First-principles data

Q: What does GGA-PBE give for auricupride (AuCu3)?
A: The density of states within about 0.2 eV of the Fermi level is 0.273 states/eV per atom.

Q: What does r²SCAN give for an isolated sheet of Hf4PtS8TeSe (remark: doubtful: the k-points may have missed a band edge, or a crossing of bands)?
A: The electron affinity is 4.99 eV.

Task: estimate the PBE+U result for CsNiZrF7 in #63.
Answer: largest spin moment on one atom 1.860 μB

Q: What does GGA-PBE give for Fe4GeSi4 in P21/m?
A: The formation energy is -0.25 eV/atom.

Q: What does r²SCAN give for W2PtNi in #47?
A: The lowest optical phonon at the zone centre (negative if imaginary) is 86.54 cm⁻¹.

Task: estimate the optB88-vdW result for trigonal Se in P3221.
Answer: mean electron effective mass 0.13 m_e

Task: estimate the HSE result for an isolated sheet of SnGeSe2 (under an in-plane biaxial strain of +4.5%).
Answer: ionization energy 5.55 eV

Task: estimate the GGA-PBEsol result for Si2Ge in #194 (P = 15 GPa).
Answer: lattice constant a 4.357 Å, lattice constant c 5.088 Å, density 5.114 g/cm³, mean distance to the nearest neighbour 2.525 Å and mean distance from the Si site to its first shell of neighbours 2.739 Å

Task: estimate the GGA-PBE result for Li8PbGeO8 in #38.
Answer: mean electron effective mass 0.64 m_e

As measured, Si (P63/mmc) has a = 3.8, c = 6.28 Å (δ-Si, α-La type, decompressed from β-Si). As measured, Si (phase not stated) has a density of 2.33 g/cm³ (77 K).
Task: estimate the GGA-PBE result for lonsdaleite silicon.
Answer: density 2.283 g/cm³, mean distance to the nearest neighbour 2.363 Å, lattice constant a 3.850 Å, lattice constant c 6.363 Å and mean distance from the Si site to its 4 nearest neighbours 2.367 Å

Task: estimate the GGA-PBE result for K2TaNbO6 in #25.
Answer: formation energy -2.62 eV/atom

In experiments on unstrained BaTiO3 (tetragonal, P4mm), the smallest direct gap is 3.05 eV (single crystal, 298 K, from k^2 extrapolation, optical absorption edge).
Q: What does HSEsol give for tetragonal barium titanate in #99 (biaxially strained by -0.75% in the (100) plane)?
A: The computed smallest direct gap is 3.513 eV.